Crystal & Space group & Functional & Atomic volume [Å³/atom] \\
\hline
PbMg8Hg16Cd7S32 & I-42m & HSEsol & 24.4 \\
Tm2SnTe & I41/amd & r2SCAN+rVV10 & 28.3 \\
InYTe2 & R-3m & r2SCAN & 34.1 \\
Cu2NiSiO5 & C2/m & r2SCAN+U & 11.2 \\
SnLa2Sb & Cmcm & PBEsol & 32.5 \\
Be2Si2SbP3 & C2 & r2SCAN & 18.4 \\
BiHf & Cmcm & r2SCAN & 24.6 \\
Al3GaFe4 & Pmmm & r2SCAN & 12.8 \\
Sc2GeTe4 & C2/m & r2SCAN+rVV10 & 29.5 \\
Mg8CdZn3Te12 & P1 & r2SCAN+rVV10 & 32.1 \\
IrRbAs & P4/nmm & optB86b-vdW & 29.7 \\
IrIn31Te16Se32 & Cm & r2SCAN+rVV10 & 33.4 \\
LaRh2Zn4 & I4/mmm & r2SCAN & 16.3 \\
Cd8WGe7P16 & I-4 & r2SCANh & 22.4 \\
Cu9Pd2La3 & Immm & r2SCAN+rVV10 & 16.9 \\
HgGaSbTe & Pmn21 & HSE06 & 31.9 \\